First-principles data

At the EAM (force field) level, CoNi₂Pd (P4/mmm) (biaxial ε∥ = +2%, (001) plane) shows an energy relative to the unstrained cell of 3.344 meV/atom and a mean in-plane stress, positive in tension of 2.038 GPa.
At the MACE-MPA-0 (machine-learned potential) level, FeCo₂Sn (P4/mmm) (biaxial ε∥ = +0.8%, (001) plane) shows an energy relative to the unstrained cell of 0.818 meV/atom and a mean in-plane stress, positive in tension of 1.246 GPa.
At the SevenNet-0 (machine-learned potential) level, Nb₂V₃Fe (R3̄m) (biaxial ε∥ = -1.6%, (0001) plane) shows an energy relative to the unstrained cell of 4.780 meV/atom and a mean in-plane stress, positive in tension of -3.176 GPa.
According to MACE-MPA-0 (machine-learned potential), double perovskite MgLa₂GeO₆ (biaxial ε∥ = -1%, (0001) plane) has an energy relative to the unstrained cell of 2.414 meV/atom and a mean in-plane stress, positive in tension of -3.261 GPa.